| Crystal | Symmetry | Method | Calculated band-gap energy [eV] |
|---|---|---|---|
| calcium aluminum nitride (Ca<sub>3</sub>AlN<sub>3</sub>) | P2<sub>1</sub>/c | HSE06 hybrid DFT | 3.64 |